DFT results

## monoclinic C12H16OSi in P21
r²SCAN+rVV10 results
hole effective mass along [100]: 5.8 m_e
hole effective mass along the b axis: 19 m_e

## tetragonal LaPS4 in I41/acd
r²SCAN+rVV10 results
mean Bader charge on lanthanum atoms: 1.97 e
mean Bader charge on phosphorus atoms: 1.63 e
mean Bader charge on sulfur atoms: -0.90 e

## triclinic copper(II) hexafluorotitanate (CuTiF6) in P-1
DFT (r2SCAN) results
electron effective mass: 14.00 m_e

## Y6PtTe3Se2 in C2/m
r²SCAN+rVV10 results
N(EF): 0.45 per eV per atom

## Rb2RuF6 in P-3m1
hybrid DFT (HSE06) results
theoretical Eg^dir: 2.50 eV

## NaLiSr2Br6 in R3
r²SCAN+rVV10 results
electron effective mass: 0.36 m_e

## cubic Hf2CoNi in Fm-3m
DFT (r2SCAN) results
N(EF): 0.70 per eV per atom

## rhombohedral CaNbO3 in R3c
DFT (r2SCAN) results
Vzz(Ca): 2.99 ×10²¹ V/m²
η of the EFG at Ca: 0.00
Ca quadrupolar coupling constant CQ (absolute value): 2.95 MHz
highest-frequency Ca NQR line: 0.633 MHz
Vzz(Nb): 0.70 ×10²¹ V/m²
η of the EFG at Nb: 0.00

## orthorhombic YCo2Al10 in Cmcm
DFT (r2SCAN) results
minimum cobalt–aluminum bond distance d_min: 2.50 Å
nearest-neighbour Al–Al distance: 2.58 Å
minimum yttrium–aluminum bond distance d_min: 3.08 Å

## orthorhombic PtAuGa2 in Pmc21
DFT (r2SCAN) results
remark: metallic, and in good metals electrons carry most of the heat
bulk/shear modulus ratio: 2.86
longitudinal speed of sound: 3.75 km s⁻¹
transverse elastic wave velocity vt: 1.83 km s⁻¹
Debye velocity: 2.06 km s⁻¹
Debye temperature: 240 K
lower limit of lattice thermal conductivity: 0.63 W/m·K

## tetragonal Sc3Ga4 in I4/mmm
DFT (r2SCAN) results
unscreened Drude plasma energy: 4.30 eV
smallest eigenvalue of the unscreened plasma frequency tensor: 4.20 eV
lowest plasmon frequency: 14.21 eV
solar-weighted absorptance of an optically thick sample: 45 %
fraction of daylight transmitted by a 10-nm-thick film: 30 %
width of the photon-energy range with hyperbolic dispersion: 0.00 eV

## orthorhombic SrCo2Ga2 in Fddd
DFT (r2SCAN) results
atomic volume: 19 A^3/atom

## triclinic K11Cd2Sb5 in P-1
r²SCAN+rVV10 results
ΔE(VB1–VB2): 0.00 eV

## triclinic C20H34N4O4S2 in P-1
r²SCAN+rVV10 shifted to the HSE06 gap results
n(589 nm) at 35° from the b axis: 1.55
index of refraction at 589 nm for light polarized 46° from the c-axis: 1.77
refractive index at 589 nm for light polarized at 37° to a: 1.81

## Cu10Te4S13 in Cm
DFT (r2SCAN) results
theoretical VBM–CBM gap: 0.6 eV

## monoclinic SrSb2O4 in C2/m
r²SCAN+rVV10 results
elastic stiffness constant C46: -2.4 GPa